At the MACE-MPA-0+D3(BJ) (machine-learned potential) level, HfPtS2Se2 (P2/m) shows a shear modulus (VRH average) of 18.67 GPa and a VRH Young's modulus of 49.05 GPa. According to SevenNet-0 (machine-learned potential), Cs4MgAs2Cl12 (R-3m) has a shear modulus (VRH average) of 3.54 GPa, a VRH Young's modulus of 9.43 GPa, a C11 of 17.71 GPa, a C12 of 7.50 GPa, a C13 of 5.14 GPa and a C33 of 13.95 GPa.